HSE06 gives LuOH [F-43m] a calculated lowest direct band-gap energy E_dir of 5.629 eV and a hole eff. mass (directional harmonic avg.) of 1.407 m₀. PBEsol gives Al6MnLa [P4/mmm] (opposite spins on successive (110) layers) a V/N of 18.9 Å³ per atom. MACE-MPA-0 (machine-learned potential) predicts that In3Au12Fe [P4/mmm] has a V/N of 18.4 Å³ per atom. HSE06+D3(BJ) predicts that ReF6 [R-3] (at 2 GPa) has a largest atomic spin magnetic moment of 0.532 μB.